| formula | symmetry | case | functional | remark | result |
|---|---|---|---|---|---|
| Ag40Au15Al intermetallic | #1 | - | PBEsol | - | magnetic moment 0.00 μ_B/atom |
| Cd2SnSiP4 | I-4 | Ni on Sn's site | r²SCAN, against HSE06's band edges | - | donor ionization energy 1.66 eV; acceptor level above the VBM 0.55 eV; energy separation between the deepest defect level and the nearest band edge 0.68 eV |
| cesium scandium telluride CsScTe2 | #194 | (0001) face | r2SCAN | may be polar | E_surf 0.89 J/m^2 |
| BaCu2GeS4 | P3121 | (10-12) surface | r²SCAN+rVV10 | - | E_vac − E_VBM 5.00 eV |
| Zn2SnO4 | Pnma | - | HSE06 | - | calculated E_gap 2.83 eV |
| Y4Te5S | C2/m | - | r²SCAN+rVV10 | - | magnetic moment 0.00 μ_B/atom |
| CaGe3MgO8 | #166 | no spin | r2SCAN | - | mean atomic volume 12.6 Å^3/atom |
| GeIn8Te16Y7 | #166 | - | r2SCAN | - | ΔHf -1.03 eV per atom |
| TiFePd6 intermetallic | #123 | - | r2SCAN | - | B0 191 GPa |
| magnesium mercury telluride MgHg2Te3 | #9 | neutral V_{Hg} defect, Hg-rich | r²SCAN+rVV10 | - | formation enthalpy 1.74 eV |
| scandium aluminum germanide ScAlGe | #63 | neutral V_{Sc} defect, Sc-rich | r2SCAN | - | formation enthalpy 3.20 eV |
| gold antimonide AuSb2 | #15 | - | r2SCAN | - | modulus of rigidity 18 GPa; E 48 GPa |
| Ca6N2Te3 | R-3c | (11-20) surface | r²SCAN+rVV10 | - | E_vac − E_VBM 4.40 eV |
| Al4As4CdS | #160 | - | r2SCAN | - | mean atomic volume 23.3 Å^3/atom |
| calcium molybdenum oxide CaMoO4 | #141 | (100) face | r²SCAN+rVV10 | - | electron affinity (semilocal DFT) 3.97 eV; IE (semilocal DFT) 8.15 eV |
| rhenium telluride ReTe2 | #2 | (001) face | HSE06, as a correction to r²SCAN+rVV10 | - | HSE06 ionization potential 4.18 eV; HSE06 electron affinity of the most stable surface 3.80 eV |
| samarium iridium phosphide SmIr3P | #107 | (112) face | r2SCAN | - | E_surf 1.63 J/m^2 |
| Mg4CdSe5 | P3m1 | - | an optimally tuned hybrid (PBE-based) | - | tuned short-range Hartree–Fock exchange fraction 38.1 %; WF spread Ω for the orbital used to tune the hybrid 2.86 Å² |
| Nd5Sb4Te | #87 | - | r²SCAN+rVV10 | - | mean atomic volume 32.2 Å^3/atom |
| As3Ga5Te3 | #25 | - | r2SCAN | - | ΔHf -0.41 eV per atom |
| copper aluminum oxide CuAl5O8 | #216 | - | r²SCAN+rVV10 | - | modulus of rigidity 93 GPa; E 244 GPa |
| iron germanide Fe7Ge | #139 | - | r2SCAN | - | ΔHf 0.01 eV per atom |
| stannite-type Cu2SiTe4Zn | - | - | HSE06 with spin-orbit coupling where it matters, averaged at 300 K, over all directions | - | average hole effective mass (HSE06) 0.42 m₀ |
| HfMoO4 | Cmmm | - | r²SCAN+rVV10 | - | mean atomic volume 11.9 Å^3/atom |